{"formula": "amorphous In-Zn mixed oxide with a molar In-to-Zn ratio of 1:5", "case": "Zn atom (neighbours O at 1.92, 2.01 and 2.03 Å; H at 1.66 Å; nearest metal Zn at 2.94 Å; 1.66 Å from the defect) at interstitial H (charge -1; as H on metal; nearest metals Zn at 1.7 Å, Zn at 1.8 Å, Zn at 2.2 Å, Zn at 2.7 Å and Zn at 2.7 Å)", "xc": "DFT (r2SCAN)", "remark": "such values missed their lab check; a learned potential made the glass; usually not the lowest form at this charge", "nuclear quadrupole coupling constant C_Q of ⁶⁷Zn [MHz]": 30.7, "asymmetry parameter η of the electric field gradient tensor": 0.32}